Simulation summary

crystal  symmetry  system  functional  remark  result
cubic BN  -  vacancy on the N sublattice, in its lowest form at each charge  DD-r2SCAN  not checked against measurements  (1-/0) CTL above the VBM 5.19 eV; pressure coefficient of the (0/-1) charge transition level with respect to the valence band edge 2 meV/GPa; d[EC − ε(0/-1)]/dP 2 meV/GPa
a-SiO2 with 4.1 OH/nm²  -  reaction O-H* + SiMe3(NEt2) → O-SiMe3* + HNEt2 (first ligand exchange), 1.45 nm² cell  ωB97M-V//r2SCAN+rVV10  not checked against measurements; one patch of a glass that a learned potential made; the reference surface relaxed to a lower form  adsorption energy before reaction, E(adsorbed) − E(separated) -1.02 eV; ΔE_rxn from the separated reactants to the separated products -1.00 eV; reaction energy from separated reactants to separated products, best site found -1.06 eV; energy of reaction from isolated reactants to adsorbed products, before any product desorbs -1.62 eV; product desorption energy 0.62 eV
zinc-blende GaP  -  Al-on-Ga substitution, neutral  GGA-PBEsol  -  Al–P distance to the 4 nearest P neighbors 2.36 Å; longitudinal force constant ΦL(Al–P) for the 4 P atoms nearest to Al 6.6 eV/Å²
pristine Si(100) in the p(2×2) buckled-dimer reconstruction after an uptake of 5.1 HCl nm⁻²  -  recoil ejection of Cl from the surface, kick along the outward normal to the Cl atom, which has 1 Cl-Si bond to the surface and is outermost, 1.18 nm² cell at 0 K, one trajectory after a recoil of 5.14 eV  r2SCAN molecular dynamics  -  vertical rise Δz of Cl at 10.11 fs 0.51 Å; vertical rise Δz of Cl at 22.4 fs 1.04 Å; vertical rise Δz of Cl at 35.6 fs 1.50 Å; vertical rise Δz of Cl at 55.4 fs 2.03 Å; vertical rise Δz of Cl at 79.6 fs 2.52 Å
amorphous HfO2 with 6.7 OH per nm², after replacing 3.3 OH per nm² by F  -  removal of one surface atom as HfF4(g), 1.20 nm² cell  rev-vdW-DF2//r2SCAN+rVV10  not checked against measurements; a rebuilt layer, which a real surface needn't reach; an upper bound; one patch of a glass that a learned potential made  lowest removal energy found among the sites, with any ligands supplied by the surface 4.45 eV
Ti2PbC  P63/mmc  averaged over orientations, single crystal with fully diffuse surfaces  r2SCAN + a Boltzmann size-effect model  not checked against measurements; its bulk resistivity comes from a calculation that missed its lab check  295 K resistivity of a 5 nm-thick film 48.4 micro-ohm cm; 295 K resistivity of a 10 nm-thick film 38.5 micro-ohm cm; 295 K resistivity of a 20 nm-thick film 33.4 micro-ohm cm; 295 K resistivity of a 50 nm-thick film 30.5 micro-ohm cm
polar orthorhombic (Pca21) ZrO2 with V on 12.5% of the cation sites and N on 6.25% of the anion sites  -  stress-free, one quasi-random Zr28V4O60N4 cell  r²SCAN  not checked against measurements; the polar phase is strongly distorted; a more distorted form of the stress-free polar phase is lower  computed electronic band gap (counting any defect levels) 2.47 eV
cyclo[C(C(C)(CH3))CHCHC(CH2)CHCH]_ad + O_ad → cyclo[C(C(C)(CH3))CHCC(CH2)CHCH]_ad + OH_ad on the (0001) surface of Ru  -  -  rev-vdW-DF2  -  TS C···H distance (bond cleavage) 1.56 Å; r(H···O) of the newly forming bond in the transition structure 1.17 Å; modulus of the imaginary harmonic frequency of the transition structure on a rigid slab 1250 1/cm; Bader charge on the adsorbate in the transition state (net) -1.76 e; ZPE difference between transition state and initial state -0.19 eV
zinc-blende AlP  F-43m  Mo-on-Al substitution, charge +1, 2 unpaired electrons, no free-carrier scattering, 1e20 defects/cm³  PBEsol (partly with r2SCAN force constants) + T-matrix and Boltzmann transport  the same calculation in r2SCAN missed its lab check on dopants that give free carriers; the defect's scattering is probably a little low; leaves out scattering by the defect's spin or reorientation  κph at room temperature for a 20 nm phonon-boundary scattering length 9.00 W/m·K; κph at room temperature for a 100 nm phonon-boundary scattering length 16.8 W/m·K; κph at room temperature for a 1000 nm phonon-boundary scattering length 26.8 W/m·K
gas-phase reaction Rh(Me-amd)(cod) + NH3 → Rh(NH2)(cod) + HMe-amd  -  Me-amd: N,N'-dimethylacetamidinato, cod: 1,5-cyclooctadiene  ωB97M(2)//PBE0-D3(BJ)  not checked against measurements  reaction enthalpy at 298 K 152.3 kJ mol⁻¹
reaction IrCp(CO)2(g) + 25/4 O2(g) → Ir(s) + 5 CO2(g) + 2 CO(g) + 5/2 H2O(g)  -  -  CCSD(T) with measured sublimation enthalpies  -  ΔH(298 K) of reaction -27.29 eV
reaction of H3PO4 with Si(NH2)3–NHSi(CH3)3 (model compound for SiCN) that cleaves the Si–N linkage in aqueous solution  -  3 further explicit waters, etchant at 1 mol/L, associative path  LC-ωPBE-D3(BJ)/SMD//B3LYP-D4  this method missed its lab check  G(Int7, adduct) − G(separated reactants) at 25 °C -117.6 kJ mol⁻¹; Gibbs energy of the eighth transition state relative to the separated reactants (H transfer, 25 °C) -81.0 kJ/mol; Gibbs energy of the eighth intermediate relative to the separated reactants (adduct, 25 °C) -89.3 kJ/mol; Gibbs energy of the ninth transition state relative to the separated reactants (Si-N breaks, 25 °C) -61.8 kJ/mol; relative free energy of the product complex (PC) at 25 °C, with the sum of the isolated reactants set to zero -126.3 kJ mol⁻¹
hydrogenated amorphous SiCN with 39 atomic percent hydrogen (simulated as Si36N22C28H54)  -  reaction Si-N + HBr → Si-Br + H-N of one molecule with one Si-N bond, at one 1.77 Å bond picked as typical, with the attacked Si bonded to 1 N and 3 C, and the leaving N to 3 Si at angles of 113° and 119° to the bond  PBE0-D3(BJ) on r2SCAN+rVV10 geometries  barely checked against measurements; the glass is a bond-switching model; probably about 0.2 eV too low, to judge by coupled cluster on molecules; the highest of 2 saddles; the molecule is no longer intact at the start  transition-state energy above the molecule's lowest state beside the bond 1.58 eV
reaction AlH3(N(CH3)3)* → AlH2(N(CH3)3)* + H* on Al/Ni-terminated NiAl(110) precovered with 1.8 (Cp) per nm²  -  1.64 nm² cell  rev-vdW-DF2  this method missed its lab check on clean surfaces' barriers  forward barrier Ea,fwd, referenced to the adsorbed reactant 0.19 eV; ETS − E(gas-phase reactant) -1.67 eV
reaction of HCl with In(OH)F(H2O)–OIn(OH)2(H2O) (model compound for In2O3) that cleaves the In–O linkage in aqueous solution  -  3 further explicit waters, etchant at 1 mol/L, its parts already together, a path on which the metal first binds the new group  r2SCAN-D4/SMD//B3LYP-D4  this method missed its lab check; the change with temperature is unreliable; the metal has fewer neighbors than in many solids, so may react far more easily than its film; the metal may hold too few waters; ωB97M-V's barriers on metals are below measured ones; forms with a further bridge, which can be much lower, were left out  log10(k_Eyring/s⁻¹) per bond at 80 °C with 1 mol/L pre-associated etchant 6.2
Zr2Al4C5  R-3m  r2SCAN structure  r2SCAN+SOC  -  Fermi velocity averaged over the Fermi surface 4.41 ×10⁵ m/s
V_O near the Si4O5N2/Si(001) interface  -  4.7 Å into the amorphous Si4O5N2 from interface 1, total charge 0, reaction: among the atoms of Si-Si + H2O, a step that breaks O-H and forms Si-H  r2SCAN + harmonic transition-state theory  one path at one site in one model; a more direct path may be much lower; may include a change elsewhere in the stack; only H's modes are counted, with one too many at the saddle; no tunnelling; not checked against measurements  H/D KIE for the forward step at 125 °C 1.2; H/D KIE for the forward step at 400 °C 1.1; kr,H/kr,D at 125 °C 0.7; kr,H/kr,D at 400 °C 0.8
elementary step CH2C(O)CHC(C)O* + * → CHC(O)CHC(C)O* + H* on Rh(211)  -  -  optB88-vdW//rev-vdW-DF2  not checked against measurements  energy change of the surface reaction, each species adsorbed on its own 0.29 eV
transition state for the gas-phase abstraction reaction SiH4 + O → SiH3 + OH  -  triplet path  ωB97X-D3(BJ)  a structure keeps a stray imaginary mode  bond-breaking Si···H distance 1.58 Å; order of the breaking silicon-hydrogen bond from Mayer analysis 0.69; length of the developing oxygen–hydrogen bond 1.42 Å; Mayer's bond order for the nascent oxygen-hydrogen bond 0.31
gaseous SeH(OEt)  -  name: ethoxohydridoselenium  ωB97M-V without VV10//ωB97X-D3(BJ)  not checked against measurements  mean electronic polarisability at zero frequency 9.04 Å3
Au  Fm-3m  H in an interstitial position, another low site, H next to 3 Au, 1.73 Å from the nearest ideal Au site  r²SCAN  not checked against measurements  ΔE without ZPE vs. the lowest-energy r2SCAN site (H next to 4 Au) 0.12 eV
gas-phase dissociative ionization e⁻ + SiCl2(NHMe2) → SiCl(NHMe2)⁺ + Cl + 2 e⁻  -  -  r2SCAN-D4//ωB97X-D3(BJ)  not checked against measurements  thermodynamic threshold energy at 0 K 10.46 eV
amorphous InGaZnO4 (cooled at 3 K/ps)  -  In atom (bonded to 5 O and 1 H; to 6 O without the defect; 2.06 Å from the defect) at an O vacancy holding one H (charge +1; as H on metal; the missing O was bonded to 2 In and 1 Zn; nearest metals Zn at 1.8 Å, In at 2.1 Å, In at 2.1 Å, Ga at 3.3 Å and Zn at 3.5 Å)  HSE06 on r2SCAN geometries  such values missed their lab check, which had only other elements; a learned potential made the glass; the sign means little, as η is near 1  ¹¹⁵In NMR quadrupolar coupling parameter C_Q 74 MHz
elementary step SiCl2* + * → SiCl* + Cl* on Cu(111)  -  -  r2SCAN+rVV10//rev-vdW-DF2  not checked against measurements  energy change of the surface reaction, each species adsorbed on its own -0.28 eV